Simulation summary

With DFT (r2SCAN), we obtain for a missing O atom near the interface of SiO2 with 4H-SiC(11-20) (3.2 Å into the amorphous SiO2 from interface 1, total charge 0, reaction: Si-Si + H2 → Si-H + H-Si) (remark: one path at one site in one model; may include a change elsewhere in the stack; only H's modes are counted; not checked against measurements) a zero-point energy contribution to the forward reaction barrier for hydrogen (¹H) of 0.039 eV, a zero-point vibrational energy (ZPVE) correction to the forward barrier height, deuterium case of 0.027 eV, a zero-point energy correction to the reverse barrier for hydrogen of -0.095 eV, a ΔZPE‡_rev (D) of -0.067 eV, a zero-point energy correction to the reaction energy, with hydrogen of 0.133 eV and a zero-point vibrational energy (ZPVE) correction to the energy of reaction, deuterium case of 0.094 eV.